[r2SCAN+rVV10] tetragonal CaFeB (P4/nmm, tetragonal): saturation magnetization = 0.23 T, spin polarization at the Fermi level = -79 %